cyclo-CH2CH2CH2CH2CHCH adsorbed on Mo(321)
functional: detailed balance with unit sticking on optB88-vdW//rev-vdW-DF2
remark: the same calculation in rev-vdW-DF2 missed its lab check on binding energies
log10(kd/s⁻¹) for desorption at 200 °C: -2.0
log10(kd/s⁻¹) for desorption at 300 °C: 1.4
log10(kd/s⁻¹) for desorption at 400 °C: 3.7

H-adatom–W-vacancy complex in a free-standing 2H-WSe2 monolayer
functional: rev-vdW-DF2
remark: not checked against measurements
binding energy (energy cost of separating the pair) for neutral pair from neutral constituents: 2.09 eV

one Mo atom on free-standing graphene with a six-atom hole (one ring) whose 6 rim atoms each carry one H, where it lands
functional: r²SCAN+rVV10
remark: this method missed its lab check
vertical distance from the sheet midplane: 1.88 Å

GaCl2(H2O)-AsH2 + H2O2 reaction in water (Ga–As bond oxidation, cluster model of GaAs), 3 further explicit waters, etchant at 1 mol/L, multistep oxidation
functional: ωB97M-V/SMD//B3LYP-D4
remark: this method missed its lab check; probably too high, as this functional overestimates saddles with a long O-O bond; includes the metal's uptake of water; the metal may hold too few waters
Gibbs energy of the first transition state relative to the separated reactants (As-O forms, O-O breaks and 3 H transfers, 25 °C): 106.3 kJ/mol

Si, Pt_{Si} center, charge +1, 1 unpaired electron, no free-carrier scattering
functional: HSE06 (partly with r²SCAN force constants) + T-matrix and Boltzmann transport
remark: the same calculation in r2SCAN missed its lab check on dopants that give free carriers; leaves out scattering by the defect's spin or reorientation; rough, as its electronic state depends on the k-points
defect concentration at which κ_latt(300 K) is 10% below its defect-free value: 4.8e+17 cm^-3
defect concentration at which κ_latt(300 K) is 50% below its defect-free value: 1.6e+19 cm^-3

intermediate in the aqueous cleavage of the Ge-H bond of Ge(GeH3)3-H (a cluster model of germanium) by OH⁻, 3 further explicit waters, etchant at 1 mol/L, direct path with no adduct; at this point: with the bond broken and a new group on the center
functional: ωB97M-V/SMD//B3LYP-D4
IAO partial charge of the central Ge: 0.44 e
IAO partial charge of the leaving hydrogen atom: -0.55 e
Wiberg bond order of the new Ge–O bond: 0.74

gas-phase dissociation ZnMe(NiPr2) → Zn(NiPr2) + CH3
functional: PBE0-D3(BJ)//ωB97X-D3(BJ)
remark: not checked against measurements
bond cleavage energy at 0 K: 3.18 eV

clean W(110), reaction MoCl5 → MoCl4* + Cl* at a full inhibitor layer of C6H6 (bound by C6H6 → C6H5* + ½ H2; 2.7 per nm²), less one molecule per cell,, 1.48 nm² cell
functional: optB88-vdW//r²SCAN+rVV10
remark: not checked against measurements; from a constrained structure, not a true saddle
transition-state level, with the zero of energy at the separated reactants: -5.21 eV
activation barrier from the adsorbed state: 0.13 eV
increase in TS energy caused by the inhibitor, relative to the uninhibited surface, each at its best site: 0.78 eV